Simulation summary

## BaAuSi$_3$ (space group I4mm, No. 107)
r2SCAN meta-GGA results
volume: 20.6 Å3/atom